DFT results

| Compound | Symmetry | Method | Effective mass of electrons [m_0] |
|---|---|---|---|
| MgGaVO4 | P41, #76 | r2SCAN+U | 36.00 |
| IrAsS | Pca21, #29 | DFT (r2SCAN) | 0.68 |